Computed values

r2SCAN ΔSCF on r2SCAN+rVV10 geometries gives a surface Mo atom (bonded to H and 10 Mo, and to C of the adsorbate; level with the adsorbate-free surface's top heavy atom) beside intact adsorbed MeCHO on bare Mo(110) (coverage 0.89 per nm²) a BE(Mo 3d5/2) relative to the Fermi edge with single-line experimental calibration of 227.74 eV, a Mo 3d5/2 relative binding energy (substrate line set to zero) of -0.16 eV, a Mo 3d5/2 core-level shift excluding final-state screening, relative to the same line of the substrate of -0.03 eV and a final-state component of the Mo 3d5/2 CLS (referenced to the substrate line) of -0.13 eV.